Simulation summary

r2SCAN predicts that SrNiIrAs2 (I-4m2) has a calculated band gap of 0.00 eV.

r2SCAN predicts that Sr3Cu2Si3 (Cmcm) has a calculated band gap of 0.00 eV.

r2SCAN predicts that B2Co5Mg2Si (P4/mbm, tetragonal) has a calculated band gap of 0.00 eV.

HSE06 predicts that BiCuF6 (C2/m) has a calculated band gap of 2.98 eV.